Calculated properties

crystal  case  theory  remark  result
α-cristobalite SiO2(101) surface with 4.9 Si-CH3 groups per nm²  Xe atom (in FXe; bonded to F, and to C of the surface) of reacted XeF2 (split into CH3FXe (with CH3 from the slab, with no bond to the surface) and F (on Si)), adsorbate coverage of 0.61 per nm²  PBEsol ΔSCF on r2SCAN+rVV10 geometries  not checked against measurements; other products may be lower  ΔEB(Xe 3d5/2) relative to Xe bound to 2 F in XeF2(g) -2.78 eV
clean Si(100)-p(2×2) with buckled dimers  Xe atom (no bond to the surface) of reacted XeF2 (split into Xe (with no bond to the surface) and 2 × F (on Si)), adsorbate coverage of 0.85 per nm²  r2SCAN ΔSCF on r2SCAN+rVV10 geometries  not checked against measurements; other products may be lower  ΔEB(Xe 3d5/2) relative to Xe bound to 2 F in XeF2(g) -4.25 eV; ΔBE_initial(Xe 3d5/2) vs. Xe bonded to 2 F in XeF2(g) -2.47 eV; final-state contribution to the Xe 3d5/2 core-level shift relative to Xe bonded to 2 F in gas-phase XeF2 -1.78 eV
AlN(0001) slab with a mixed top termination of 75% Al–NH2 and 25% Al–NH3  Xe atom (no bond to the surface) of reacted XeF2 (split into Xe (with no bond to the surface), F (with no bond to the surface) and F (on Al)), adsorbate coverage of 1.00 per nm²  PBEsol ΔSCF on r2SCAN+rVV10 geometries  not checked against measurements; the slab has an unscreened polarization field; other products may be lower  ΔEB(Xe 3d5/2) relative to Xe bound to 2 F in XeF2(g) -4.83 eV
non-crystalline HfO2 carrying 6.7 OH per nm² of surface  Xe atom (no bond to the surface) of reacted XeF2 (split into Xe (with no bond to the surface) and 2 × F (on Hf)), adsorbate coverage of 0.84 per nm²  PBEsol ΔSCF on r2SCAN+rVV10 geometries  not checked against measurements; one small patch, and a learned potential made the glass; other products may be lower  ΔEB(Xe 3d5/2) relative to Xe bound to 2 F in XeF2(g) -4.90 eV
bare RuAl(110)  Xe atom (bonded to Ru of the surface) of reacted XeF2 (split into Xe (on Ru), F (on Al) and F (on Al and Ru)), coverage 1.00 per nm²  r2SCAN ΔSCF on r2SCAN+rVV10 geometries  not checked against measurements; other products may be lower  EB(Xe 3d5/2) + Φ(adsorbate-free surface) − EB(Xe 3d5/2 of Xe bonded to 2 F in gas-phase XeF2) -4.66 eV; xenon 3d5/2 chemical shift (initial-state part, relative to xenon bonded to 2 F in XeF2 vapour, after adding the work function of the surface without adsorbates) -2.18 eV; relaxation contribution to the Xe 3d5/2 chemical shift relative to Xe bonded to 2 F in the free XeF2 molecule, after addition of the adsorbate-free substrate's work function -2.48 eV